First-principles data

Q: What does PBE give for NbTa2Si6 (C222, No. 21) (under biaxial strain of +2.4% in the (001) plane)?
A: The a-axis lattice constant is 4.922 Å, the b lattice parameter is 8.529 Å, the unit-cell parameter c is 6.549 Å, the mass density is 7.529 g/cm³, the average nearest-neighbor distance ⟨d_NN⟩ is 2.585 Å and the shortest Nb nearest-neighbour distance is 2.621 Å.

Task: estimate the PBE result for In3Ga2P4As (R3m) (+1.5% uniaxial strain along [0001]).
Answer: a-axis lattice constant 4.110 Å, unit-cell parameter c 51.29 Å, mass density 4.534 g/cm³, average nearest-neighbor distance ⟨d_NN⟩ 2.482 Å, shortest As nearest-neighbour distance 2.517 Å and largest As–ligand distance in the first coordination shell 2.695 Å

Q: What does PBE give for CdSnO2 (Cm, No. 8) (Cm-type order, 100% pairs of dissimilar atoms)?
A: The a-axis lattice constant is 14.91 Å, the b lattice parameter is 5.627 Å, the unit-cell parameter c is 5.590 Å, the mass density is 5.675 g/cm³, the average nearest-neighbor distance ⟨d_NN⟩ is 2.156 Å and the conventional unit cell angle β is 99.94 degrees.

Task: estimate the PBE result for W3Ta2N5 (P-6m2, No. 187) (under biaxial strain of +0.8% in the (0001) plane).
Answer: a-axis lattice constant 2.932 Å, unit-cell parameter c 14.41 Å, mass density 15.23 g/cm³, average nearest-neighbor distance ⟨d_NN⟩ 2.212 Å, shortest Ta nearest-neighbour distance 2.225 Å and largest Ta–ligand distance in the first coordination shell 2.232 Å

Q: What does PBEsol give for ordered Ba0.5Sr0.5TiO3 (R3m, No. 160) (under biaxial strain of -1% in the (0001) plane)?
A: The a-axis lattice constant is 5.528 Å, the unit-cell parameter c is 13.78 Å, the mass density is 5.693 g/cm³, the average nearest-neighbor distance ⟨d_NN⟩ is 2.066 Å, the shortest Ti nearest-neighbour distance is 1.900 Å and the largest Ti–ligand distance in the first coordination shell is 2.037 Å.

Task: estimate the PBE+U result for Li2Cr3O7 (P21/m).
Answer: a-axis lattice constant 7.612 Å, b lattice parameter 3.701 Å, unit-cell parameter c 9.204 Å and conventional unit cell angle β 97.70 degrees

Q: What does r2SCAN give for Ge7C (P3m1, No. 156) (under biaxial strain of +1.6% in the (0001) plane)?
A: The a-axis lattice constant is 3.887 Å, the unit-cell parameter c is 12.64 Å, the mass density is 5.225 g/cm³, the average nearest-neighbor distance ⟨d_NN⟩ is 2.301 Å, the shortest C nearest-neighbour distance is 2.015 Å and the largest C–ligand distance in the first coordination shell is 2.317 Å.

Q: What does PBE give for ordered Hf0.25Ti0.75O2 (P2/m, No. 10)?
A: The a-axis lattice constant is 4.696 Å, the b lattice parameter is 3.051 Å, the unit-cell parameter c is 9.401 Å, the mass density is 5.548 g/cm³, the average nearest-neighbor distance ⟨d_NN⟩ is 1.992 Å and the conventional unit cell angle β is 90.11 degrees.

Task: estimate the PBE result for Ni5PtMn6 (P2/m, No. 10) (under biaxial strain of -1.2% in the (010) plane).
Answer: a-axis lattice constant 6.720 Å, b lattice parameter 2.954 Å, unit-cell parameter c 8.365 Å, mass density 8.788 g/cm³, average nearest-neighbor distance ⟨d_NN⟩ 2.524 Å and shortest Pt nearest-neighbour distance 2.636 Å

Task: estimate the PBE result for Pd2Si (P63/mmc, No. 194).
Answer: a-axis lattice constant 4.191 Å, unit-cell parameter c 5.691 Å, mass density 9.242 g/cm³ and average nearest-neighbor distance ⟨d_NN⟩ 2.549 Å
In the lab, Pd2Si (P-62m) shows a density of 9.59 g/cm³.

Q: What does PBE+U give for V2InAgO6 (Cmcm, No. 63)?
A: The a-axis lattice constant is 7.801 Å, the b lattice parameter is 7.408 Å and the unit-cell parameter c is 7.779 Å.

Task: estimate the PBE result for Ta2O5 (Pmm2) (-1.6% uniaxial strain along [010]).
Answer: a-axis lattice constant 3.864 Å, b lattice parameter 7.298 Å, unit-cell parameter c 6.273 Å, mass density 8.296 g/cm³, average nearest-neighbor distance ⟨d_NN⟩ 1.946 Å and shortest O nearest-neighbour distance 1.933 Å
As measured, unstrained Ta2O5 (rhombic) has a density of 8.2 g/cm³.

Q: What does PBE+D3(BJ) give for ordered SnSSe0.75Te0.25 (P3m1, No. 156) (uniaxially strained by -1% along [11-20])?
A: The a-axis lattice constant is 3.772 Å, the unit-cell parameter c is 24.03 Å, the mass density is 5.463 g/cm³, the average nearest-neighbor distance ⟨d_NN⟩ is 2.665 Å, the shortest Se nearest-neighbour distance is 2.698 Å and the largest Se–ligand distance in the first coordination shell is 2.726 Å.

Task: estimate the PBEsol result for Zr2PbBaO6 (I4mm, No. 107).
Answer: a-axis lattice constant 5.891 Å, unit-cell parameter c 8.422 Å, mass density 7.078 g/cm³, average nearest-neighbor distance ⟨d_NN⟩ 2.184 Å, shortest Ba nearest-neighbour distance 2.863 Å and largest Ba–ligand distance in the first coordination shell 3.075 Å

Task: estimate the LDA result for alpha-Sn (under biaxial strain of -1% in the (111) plane).
Answer: a-axis lattice constant 6.450 Å, mass density 5.879 g/cm³, average nearest-neighbor distance ⟨d_NN⟩ 2.790 Å, shortest Sn nearest-neighbour distance 2.790 Å, largest Sn–ligand distance in the first coordination shell 2.801 Å and strain component in the direction normal to (111) 0.739 %
As measured, unstrained Sn (grey, Fd-3m) has a density of 5770 kg/m³, or 5.77 g/cm³ (298 K). As measured, unstrained Sn (α, Fd-3m) has a = 6.489 Å.

Task: estimate the r2SCAN result for ordered NiSi0.25Ge0.75 (Pm, No. 6).
Answer: a-axis lattice constant 5.288 Å, b lattice parameter 3.395 Å, unit-cell parameter c 5.764 Å, mass density 7.714 g/cm³, average nearest-neighbor distance ⟨d_NN⟩ 2.310 Å and conventional unit cell angle β 90.02 degrees